Simulation summary

amorphous Al0.9Mg0.1O1.45 in contact with 1L MoSe2 by dielectric-dependent PBE0 (remark: a learned potential made the glass; this method failed its lab check) → computed insulator gap 7.083 eV
AgMg(110) on TiSi(210) (FeB structure) by r2SCAN+rVV10 → work of separation 1.93 J/m², work of adhesion (at most twice the metal's surface energy) 1.93 J/m², contact angle 40 degrees, spacing 1.95 Å
Rh(001) on Sc2Si2O7(110) (thortveitite structure) by r2SCAN+rVV10 with HSE06 band edges → electron barrier 2.36 eV
β-W(110) on top of cubic BeSe(110) by r2SCAN+rVV10 (remark: this method failed a lab check: work of separation) → work of separation 2.24 J/m²
fcc Pb(110) on an orthorhombic Si2N2O(110) substrate by r2SCAN+rVV10 with HSE06 band edges (remark: this method failed a lab check: a barrier's change between two metals on one substrate) → electron barrier 4.22 eV, hole barrier 2.43 eV
I4/mmm TaNi2(112) on Pnma GeS(100) by r2SCAN+rVV10 (remark: this method failed a lab check: work of separation) → work of separation 2.50 J/m²
Al0.1875Ga0.8125As0.875P0.125/Ge on GaAs(110) by HSE06 with spin–orbit coupling (remark: this method failed a lab check: barrier for electrons) → electron barrier from the first layer into the second -0.162 eV
N in place of Si at the interface of MoSi2(110) on Si(111), 1.95×10¹⁴ per cm² by hybrid DFT (HSE06) (remark: another sort of site lies lower; an idealized interface; the same calculation in r2SCAN failed its lab check) → electron barrier 0.57 eV, hole barrier 0.58 eV
Zr2Si deposited on Si(001), with segregated Y by DFT (r2SCAN) → interface energy 0.33 J/m²
Nb3Ge deposited on CdZnTe2(110) by r2SCAN with HSE06 band edges (remark: this method failed its lab check) → electron barrier 0.53 eV, hole barrier 0.94 eV
Tl(0001)/GaN(10−10) (wurtzite structure) by r2SCAN+rVV10 (remark: this method failed its lab check) → work of separation 0.99 J/m², work of adhesion (at most twice the metal's surface energy) 0.94 J/m², contact angle 0 degrees
Al0.5625Ga0.4375As0.25Sb0.75/In0.0625Al0.9375As0.375Sb0.625 on GaSb(001) by HSE06 with spin–orbit coupling → electron barrier from the first layer into the second -0.049 eV, hole barrier from the first layer into the second 0.252 eV, computed first layer's gap 1.169 eV, computed second layer's gap 1.371 eV
V2Ga5 deposited on O-terminated diamond(111) by r2SCAN with HSE06 band edges (remark: this method failed its lab check) → electron barrier 3.30 eV, hole barrier 2.00 eV
Pd(001)/PbF2(111) (fluorite structure) by r2SCAN+rVV10 with HSE06 band edges → electron barrier 2.84 eV
Pd(001)/SiO2(100) (rutile structure) by r2SCAN+rVV10 → spacing 2.45 Å
tetragonal MgSiAs2(110) on top of tetragonal AgInS2(110) by r2SCAN+rVV10 → work of separation 0.91 J/m², shortest distance across 2.20 Å, interface dipole -0.28 eV